{"compound": "Na₂CdBr₄", "space_group": "Pbam", "method": "r²SCAN+rVV10", "net spin moment [μB/atom]": 0.0}
{"compound": "Re4IrAl2", "space_group": "I4/mmm", "method": "r2SCAN meta-GGA", "net spin moment [μB/atom]": 0.0}
{"compound": "SnSbSeSF", "space_group": "C2/m", "method": "HSE06+D3", "net spin moment [μB/atom]": 0.0}
{"compound": "Cu₃Ag₃Sn₃GeSi₆P₁₂", "space_group": "R3m", "method": "HSE06 hybrid DFT", "net spin moment [μB/atom]": 0.0}
{"compound": "Ge5Si11", "space_group": "P1", "method": "r2SCAN meta-GGA", "net spin moment [μB/atom]": 0.0}
{"compound": "Ba₂Ti₂NF₉", "space_group": "P1̄", "method": "r²SCANh", "net spin moment [μB/atom]": 0.0}
{"compound": "NaAlF₄ (sodium tetrafluoroaluminate)", "space_group": "Cmcm", "method": "r²SCAN+rVV10", "net spin moment [μB/atom]": 0.0}
{"compound": "Cs2HgCdF6", "space_group": "Fm-3m", "method": "DFT (PBEsol)", "net spin moment [μB/atom]": 0.0}
{"compound": "Sc15CO6N8", "space_group": "Immm", "method": "r2SCAN meta-GGA", "net spin moment [μB/atom]": 0.0}
{"compound": "NdGd3Ge4O14", "space_group": "R-3m", "method": "r2SCAN meta-GGA", "remark": "4f moments left out; the magnetic order is undecided", "net spin moment [μB/atom]": 0.3}
{"compound": "CsHgScSe₃", "space_group": "P2₁/m", "method": "HSEsol", "net spin moment [μB/atom]": 0.0}
{"compound": "Ba₂MnTiO₆", "space_group": "Fm3̄m", "method": "r²SCAN+U", "net spin moment [μB/atom]": 0.0}
{"compound": "ordered Ag₃Sn₁.₅Ge₁.₅Si₂P₆", "space_group": "Cm", "method": "r²SCAN+rVV10", "net spin moment [μB/atom]": 0.0}
{"compound": "HgV₂O₆ (mercury(II) metavanadate)", "space_group": "Pbcn", "method": "r²SCAN+U", "net spin moment [μB/atom]": 0.0}
{"compound": "Li2La2Pr4Ga", "space_group": "I4/mmm", "method": "r2SCAN meta-GGA", "remark": "4f moments left out; the magnetic order is undecided", "net spin moment [μB/atom]": 0.3}
{"compound": "K₅AlO₄", "space_group": "P2₁/c", "method": "r2SCAN meta-GGA", "net spin moment [μB/atom]": 0.0}
{"compound": "Zr₃C₂Cl₂", "space_group": "P3m1", "method": "r2SCAN meta-GGA", "net spin moment [μB/atom]": 0.0}
{"compound": "Y₅ZrN₄F₄", "space_group": "R3̄m", "method": "r²SCAN+D4", "net spin moment [μB/atom]": 0.0}
{"compound": "SnGeO3", "space_group": "R-3", "method": "HSE06 hybrid DFT", "net spin moment [μB/atom]": 0.0}
{"compound": "Cd2HfNbO6", "space_group": "R-3", "method": "r2SCAN meta-GGA", "net spin moment [μB/atom]": 0.0}
{"compound": "CaFeO3", "space_group": "Pnma", "method": "r²SCAN+U", "net spin moment [μB/atom]": 0.8}
{"compound": "orthorhombic perovskite iron(II) titanate", "method": "r²SCAN+U", "net spin moment [μB/atom]": 0.0}
{"compound": "BaCa4Se5", "space_group": "R-3m", "method": "r2SCAN meta-GGA", "net spin moment [μB/atom]": 0.0}
{"compound": "Hf(SO₄)₂ (hafnium sulfate)", "space_group": "P3̄m1", "method": "optB86b-vdW", "net spin moment [μB/atom]": 0.0}
{"compound": "Cs2TiMo3O12", "space_group": "P321", "method": "r2SCAN meta-GGA", "net spin moment [μB/atom]": 0.0}
{"compound": "Ni₃InGa₂", "space_group": "P6/mmm", "method": "r2SCAN meta-GGA", "net spin moment [μB/atom]": 0.0}
{"compound": "Sc₂Be₄C₅", "space_group": "C2/m", "method": "r2SCAN meta-GGA", "net spin moment [μB/atom]": 0.0}
{"compound": "Li₂AuTaTe₄", "space_group": "Pma2", "method": "r2SCAN meta-GGA", "net spin moment [μB/atom]": 0.0}
{"compound": "Mg3VS4", "space_group": "P63/mmc", "method": "r²SCAN+rVV10", "net spin moment [μB/atom]": 0.0}
{"compound": "Sr₃SiO", "space_group": "Pnma", "method": "r2SCAN meta-GGA", "net spin moment [μB/atom]": 0.0}
{"compound": "CsDySb₂Se₅", "space_group": "Pnma", "method": "r²SCAN+rVV10", "remark": "4f moments left out", "net spin moment [μB/atom]": 0.0}
{"compound": "Sm₆Bi₂O₇", "space_group": "P4̄m2", "method": "r²SCAN+rVV10", "remark": "4f moments left out", "net spin moment [μB/atom]": 0.0}